Simulation summary

Compound	Case	Theory	Remark	Common logarithm of the fraction of sites occupied by the intact molecule at equilibrium at 250 °C, disregarding reactions
Ru(0001) with a (2×2) overlayer of 0.25 ML O in hcp hollow sites	tetrakis(ethylmethylamido)hafnium adsorbed, 1.01 nm² cell, gas at 10 Pa	transition-state theory on r2SCAN+rVV10	not checked against measurements; crowded by its periodic images	0.0